According to hybrid DFT (HSE06), Ta on Hf's site next to Zr on Hf's site in HfO2 (Pca21) (charge 0, spin 1/2, about C1 symmetry, nucleus: Ta with 7 O at 2.02 to 2.26 Å, part of the defect and with the most spin) (remark: the electron may be partly the host's own) has a ∫(ρ↑ − ρ↓) dV over the atom's Voronoi cell of 0.703 electrons, a l = 0 projected spin population in the atom's PAW sphere of 0.080 electrons, a local p-channel spin population (PAW-sphere projection) of 0.002 electrons, a d-orbital spin population in the atom's PAW sphere of 0.695 electrons and a f-projected spin magnetization within the atom's PAW sphere of 0.001 electrons.